Computed values

According to B3PW91, Cs<sub>2</sub>CdPbO<sub>4</sub> [P1, triclinic] has a computed VBM–CBM gap of 2.23 eV.

According to HSE03, TiHfMn4 [P-3m1] has a computed VBM–CBM gap of 0.00 eV.

At the HSE06 level, Mg<sub>2</sub>Ta<sub>2</sub>O<sub>7</sub> [C2/m, monoclinic] (using the Mg<sub>2</sub>V<sub>2</sub>O<sub>7</sub> cell parameters) shows a computed VBM–CBM gap of 5.18 eV.

According to HSE06+D3, ZrP2O6H2 [P-3m1] (+1.6% biaxial strain in the (0001) plane, other dimensions held) has a computed VBM–CBM gap of 5.93 eV.

According to HSE06, Sc<sub>2</sub>NiGaO<sub>6</sub> [R3, rhombohedral] (using the Sc<sub>2</sub>NiAlO<sub>6</sub> cell parameters) has a computed VBM–CBM gap of 0.00 eV.

According to HSE06, CsO<sub>2</sub>Cl [Cmcm, orthorhombic] ((100) plane strained biaxially by -1.5%) has a computed VBM–CBM gap of 4.34 eV.

At the PBEsol level, Al<sub>2</sub>BN<sub>2</sub>As [P3m1, trigonal] shows a computed VBM–CBM gap of 0.00 eV.

At the HSE06 level, BAl<sub>6</sub>P<sub>2</sub>As<sub>5</sub> [Imm2, orthorhombic] ((001) plane strained biaxially by +1%) shows a computed VBM–CBM gap of 1.42 eV.